HSE06 run on 1T-PtSe2, Fe replacing Pt, 1 of 9 replaced finished: density of states within about 0.4 eV of the Fermi energy = 0.101 states/eV per atom, spin polarization P close to the Fermi level = 4.04 %, net spin magnetization integrated over the cell = 0.807 Bohr magnetons, max. atomic spin moment ms = 1.377 Bohr magnetons
r2SCAN+SOC run on PdPtSc2(110) surface (Fm-3m), 11.5 Å thin film (remark: doubtful: it includes the strain energy of another functional's geometry) finished: surface energy σ = 1.30 J/m²
MACE-MPA-0 (machine-learned potential) run on AsNaO5Te (P-1) finished: bulk elastic modulus = 31 GPa
PBEsol run on Cr2TaW (P4/mmm), Hf replacing Ta, 12.5% Hf doping finished: density of states within about 0.4 eV of the Fermi energy = 0.653 states/eV per atom
HSE06 run on B3CsH8 (Cmcm), C replacing B (5-fold site), 1 of 18 replaced finished: ⟨d⟩ from the doped site to its 2 NNs = 1.094 Å, ΔV/V (per-atom volumes) = 0.524 %
optPBE-vdW run on Bi2MnNiO6 (P21/c), neutral F interstitial, 40-atom cell, from the pure elements (remark: doubtful: it includes the strain energy of another functional's geometry) finished: energy of formation = 0.80 eV
HSEsol run on O9ScSr3Ti2 (P-3m1), neutral Ti-site vacancy, 30-atom supercell finished: density of states within about 0.4 eV of the Fermi energy = 0.568 states/eV per atom
HSE06 run on Mo7N8Ru (P3m1), neutral Mo-site vacancy (site 1 of 3), 32-site supercell, all Δμ = 0 relative to the elemental phases (remark: doubtful: it includes the strain energy of another functional's geometry) finished: energy of formation = 1.38 eV